First-principles data

carbon monoxide (CO) (P213) by r2SCAN+rVV10 -> computed energy gap 6.47 eV